Calculated properties

When gaseous As(OEt)3 (name: triethoxyarsine) is calculated with B2GP-PLYP-D3(BJ)//ωB97X-D3(BJ) (remark: not checked against measurements; the ion is at best metastable), the adiabatic electron affinity (AEA) is -0.31 eV and the anion vertical electron detachment energy (VEDE) is 1.77 eV.
When a Zn atom (bonded to 4 O; 3.59 Å from the defect) at an O vacancy holding one H (charge +1; as H on metal; the missing O was bonded to 1 In, 1 Ga and 1 Zn; nearest metals In at 2.1 Å, Zn at 2.4 Å, Ga at 3.3 Å, In at 3.5 Å and Zn at 3.7 Å) in amorphous InGaZnO4 of low density (5.24 g/cm³) is calculated with r²SCAN (remark: such values missed their lab check; a learned potential made the glass; includes a lasting rearrangement of the glass), the ⁶⁷Zn quadrupole coupling constant (C_Q) is -31.1 MHz and the asymmetry ηQ of the quadrupole coupling tensor is 0.64.
We ran transition-state theory on HSE06-D3(BJ)//r²SCAN+rVV10 on methoxo(methyl)bis(methylcyclopentadienyl)hafnium adsorbed on a full inhibitor layer of acetic acid (bound by AcOH + OH* → C2H3O2* + H2O; 6.7 per nm²) on amorphous HfO2 surface with an OH density of 6.7 nm⁻² (1.19 nm² surface unit cell) (remark: not checked against measurements; one patch of a glass that a learned potential made; with estimated vibrations) and found that its Arrhenius activation energy of molecular desorption at 250 °C is 0.82 eV, its lg(k_des/s⁻¹), molecular desorption, T = 150 °C is 9.0, its lg(k_des/s⁻¹), molecular desorption, T = 250 °C is 10.9 and its lg(k_des/s⁻¹), molecular desorption, T = 350 °C is 12.1.
We ran r²SCAN+rVV10//rev-vdW-DF2 on the step from cyclo[CCH(O)CHCHCH]* and O* (initial state) to cyclo[CCCH(O)CHCH]* and OH* (final state) on the Ru(10-15) facet (remark: the same calculation in rev-vdW-DF2 missed its lab check) and found that its activation energy relative to the separately adsorbed reactants is 1.56 eV.
We ran HSE06+rVV10 on r²SCAN+rVV10 geometries on free-standing monolayer 1H-MoS2 with a 21.8°, Mo-Mo-bonded 5-7 tilt boundary and one adsorbed Ta atom (as adsorbed, periodic sheet model with 120 atoms) (remark: the cell has a second, opposite boundary) and found that its highest occupied eigenvalue aligned to the electrostatic vacuum potential on the atom's side is -5.69 eV and its lowest unoccupied molecular orbital (LUMO) energy with respect to the vacuum on the atom's side of the sheet is -4.93 eV.
We ran transition-state theory on rev-vdW-DF2//r²SCAN+rVV10 on MoCl5 adsorbed on a full inhibitor layer of ethanol (bound by EtOH + OH* → C2H5O* + H2O; 5.4 per nm²), less one molecule per cell, on amorphous Al2O3 surface with an OH density of 7.2 nm⁻² (1.11 nm² surface unit cell, gas-phase pressure of 10 Pa) (remark: not checked against measurements; one patch of a glass that a learned potential made; the slab has a lower form; with estimated vibrations) and found that its lg θeq for molecular adsorption at 400 °C, with no reactions considered is -10.0.
We ran r²SCAN-D4//PBE0-D3(BJ) on the gas-phase reaction CH3CN → CH2CN + H and found that its 298 K enthalpy of reaction is 374.3 kJ/mol.
We ran HSE06 ΔSCF on r²SCAN+rVV10 geometries on an O atom (in OH; bonded to H, and to Si of the surface) of reacted OH (bonded to the surface, from which CH3 came loose) on SiO2 (amorphous, Si-CH3 coverage 4.1 nm⁻²) (adsorbed at an areal density of 0.69/nm²) (remark: its lab check passed, but had no case like this; one small patch, and a learned potential made the glass; other products may be lower) and found that its binding energy Eb of the oxygen 1s level with respect to the vacuum level of the surface without adsorbates (calibrated to one measured line) is 537.72 eV and its O 1s binding energy shift relative to the substrate peak is 0.44 eV.
When the reaction N-[C2H6ClSi]* + Ru(EtCp)2 → N-Ru(EtCp)* + [C2H6ClSi]EtCp (Ru(EtCp)2 = bis(ethylcyclopentadienyl)ruthenium) at a full inhibitor layer of dichlorodimethylsilane (bound by SiMe2Cl2 + H* → SiC2H6Cl* + HCl; 2.6 per nm²), less one molecule per cell, on amorphous Si3N4, surface groups: 4.3 NH2/nm² + 4.3 NH/nm² (1.16 nm² surface unit cell, gas-phase pressure of 10 Pa) is calculated with transition-state theory on r²SCAN+rVV10 (remark: not checked against measurements; from a constrained structure, not a true saddle; its edge-sharing tetrahedra may be unusually reactive; one patch of a glass that a learned potential made; the final products' energy is unknown; the slab has a lower form; with estimated vibrations), the log10 of the net turnover frequency in s⁻¹ at 150 °C, neglecting competing reactions is -62.3, the log10 of the net turnover frequency in s⁻¹ at 250 °C, neglecting competing reactions is -50.7 and the log10 of the net turnover frequency in s⁻¹ at 350 °C, neglecting competing reactions is -42.8.
When a defect pair of an interstitial F atom and a substitutional Au atom in diamond cubic silicon (charge +1, spin 1/2, about Cs symmetry, nucleus: F with 1 Si at 1.62 Å, part of the defect, 3.19 Å from the atom with the most spin) is calculated with r²SCAN on HSE06 geometries, the atomic spin population (Voronoi partitioning) is 0.013 electrons.
When the gas-phase dissociative ionization e⁻ + HfBr2 → HfBr⁺ + Br + 2 e⁻ is calculated with PBE0-D3(BJ)//ωB97X-D3(BJ) (remark: not checked against measurements), the thermochemical reaction threshold ΔE(0 K) is 11.46 eV.
When interstitial C at the coincidence interface of C54 TiSi2(001) with Ru(0001) (one solute atom per 0.79 nm², matched at 1:3 surface cells, rotated by 29.9°, Ru strained by 2% and 1.4%, with a the shortest axis and c the longest) is calculated with r²SCAN (remark: not checked against measurements; an idealized interface, with no sites tried inside the Ru; the conductor would break within itself first), the energy to move a solute from an interstitial site in bulk TiSi2 to the TiSi2 fracture surface (negative if bound) is -2.31 eV.
We ran LAK + Boltzmann transport with a constant relaxation time on SnCdCa [P-62m] (r²SCAN geometry) (remark: the same calculation in r2SCAN missed its lab check on Hall coefficients for a constant mean free path; its Fermi surface is small, so slight doping could change this greatly; the mean Hall coefficient's sign depends on the scattering that is assumed) and found that its low-field ordinary Hall constant at 295 K for a field applied along the a direction (positive if hole-like) is 239 ×10⁻¹⁰ m³/C, its ordinary weak-field Hall coefficient at 295 K with the field along the c axis (negative for electron-like carriers) is 18.6 ×10⁻¹⁰ m³/C and its 295 K ordinary Hall coeff. (low field, avg. over directions, − for electrons, + for holes) is 166 ×10⁻¹⁰ m³/C.
We ran PBEsol on polar orthorhombic (Pca21) ZrO2 with Sc on 6.25% of the cation sites and compensating vacancies on 1.56% of the O sites ((001) film at 0% biaxial strain, one quasi-random Zr30Sc2O63 cell, uniform polarization reversal with oxygen crossing the cation planes, through Pbcm) (remark: not checked against measurements) and found that its barrier height for polarization switching is 137.5 meV per formula unit, its total energy change on polarization reversal with the dopant configuration frozen is 1.5 meV per formula unit and its half of the polarisation reversal 2P_s along the c-axis is 66.2 μC/cm2.
When the reaction Ru(EtCp)(NC4H4) → C11H12NRu* + H* (by C-H scission; Ru(EtCp)(NC4H4) = (ethylcyclopentadienyl)(pyrrolyl)ruthenium) on bare Mo(110) (1.12 nm² cell, gas at 10 Pa) is calculated with transition-state theory on optB88-vdW//r²SCAN+rVV10 (remark: r2SCAN+rVV10 missed its lab check on sticking probabilities; the adsorbed molecule has a nearly broken bond; with estimated vibrations), the Ea(from adsorbed state, 250 °C) in the Arrhenius rate law is 0.58 eV and the log10(k/s⁻¹) from the adsorbed state at 250 °C is 6.8.
We ran rev-vdW-DF2 on CH3CCHCCH2 adsorbed on the O-precovered Al-terminated θ-CuAl2(001) surface (10.9 O atoms/nm²) (1.46 nm² surface supercell) (remark: the surface itself rearranges; the layer rearranges into a higher form than its reference, and a lower one may exist; the layer has a lower arrangement that the search missed; may include a further rebuilding of the surface) and found that its minimum bond length from adsorbed-species carbon to surface aluminum is 2.01 angstrom and its maximum C-C bond length within the adsorbate is 1.56 angstrom.